Calculated properties

Formula; Symmetry; Case; Method; Remark; Result
novgorodovaite (Ca2(C2O4)Cl2·2H2O); -; positive charge carriers (holes); HSE06+SOC; -; "Seebeck coefficient at 600 K and a carrier concentration of 1e+18 cm⁻³ 803 μV K⁻¹; Seebeck coefficient at 600 K and a carrier concentration of 1e+19 cm⁻³ 604 μV K⁻¹; Seebeck coefficient at 600 K and a carrier concentration of 1e+20 cm⁻³ 406 μV K⁻¹; Seebeck coefficient at 600 K and a carrier concentration of 1e+21 cm⁻³ 204 μV K⁻¹"
monoclinic Ba2Ni3O8; C2/m; electrons in the conduction band; HSE06+SOC; -; "Seebeck coefficient at 600 K and a carrier concentration of 1e+18 cm⁻³ -774 μV K⁻¹; Seebeck coefficient at 600 K and a carrier concentration of 1e+19 cm⁻³ -576 μV K⁻¹; Seebeck coefficient at 600 K and a carrier concentration of 1e+20 cm⁻³ -378 μV K⁻¹; Seebeck coefficient at 600 K and a carrier concentration of 1e+21 cm⁻³ -188 μV K⁻¹"
Cd5OS4; I-4m2; holes; HSE06+SOC; -; "Seebeck coefficient at 600 K and a carrier concentration of 1e+18 cm⁻³ 695 μV K⁻¹; Seebeck coefficient at 600 K and a carrier concentration of 1e+19 cm⁻³ 497 μV K⁻¹; Seebeck coefficient at 600 K and a carrier concentration of 1e+20 cm⁻³ 302 μV K⁻¹; Seebeck coefficient at 600 K and a carrier concentration of 1e+21 cm⁻³ 124 μV K⁻¹"
hexagonal CaNiO3; P63mc; positive charge carriers (holes); HSE06+SOC; -; "Seebeck coefficient at 600 K and a carrier concentration of 1e+18 cm⁻³ 687 μV K⁻¹; Seebeck coefficient at 600 K and a carrier concentration of 1e+19 cm⁻³ 489 μV K⁻¹; Seebeck coefficient at 600 K and a carrier concentration of 1e+20 cm⁻³ 298 μV K⁻¹; Seebeck coefficient at 600 K and a carrier concentration of 1e+21 cm⁻³ 161 μV K⁻¹"
monoclinic Cs2S2O8; P21/c; positive charge carriers (holes); HSE06+SOC; The holes are so heavy that they may hop rather than move in bands, which the calculation assumes; "Seebeck coefficient at 600 K and a carrier concentration of 1e+18 cm⁻³ 858 μV K⁻¹; Seebeck coefficient at 600 K and a carrier concentration of 1e+19 cm⁻³ 660 μV K⁻¹; Seebeck coefficient at 600 K and a carrier concentration of 1e+20 cm⁻³ 461 μV K⁻¹; Seebeck coefficient at 600 K and a carrier concentration of 1e+21 cm⁻³ 260 μV K⁻¹"
hexagonal Sr3SbBO3; P63/mmc; electrons in the conduction band; HSE06+SOC; -; "Seebeck coefficient at 600 K and a carrier concentration of 1e+18 cm⁻³ -672 μV K⁻¹; Seebeck coefficient at 600 K and a carrier concentration of 1e+19 cm⁻³ -474 μV K⁻¹; Seebeck coefficient at 600 K and a carrier concentration of 1e+20 cm⁻³ -280 μV K⁻¹; Seebeck coefficient at 600 K and a carrier concentration of 1e+21 cm⁻³ -115 μV K⁻¹"
orthorhombic Na2CuP; Cmcm; positive charge carriers (holes); HSE06+SOC; -; "Seebeck coefficient at 600 K and a carrier concentration of 1e+18 cm⁻³ 579 μV K⁻¹; Seebeck coefficient at 600 K and a carrier concentration of 1e+19 cm⁻³ 384 μV K⁻¹; Seebeck coefficient at 600 K and a carrier concentration of 1e+20 cm⁻³ 211 μV K⁻¹; Seebeck coefficient at 600 K and a carrier concentration of 1e+21 cm⁻³ 112 μV K⁻¹"
monoclinic CaB12H12; C2/c; electrons in the conduction band; HSE06+SOC; -; Seebeck coefficient at 600 K and a carrier concentration of 1e+21 cm⁻³ -50 μV K⁻¹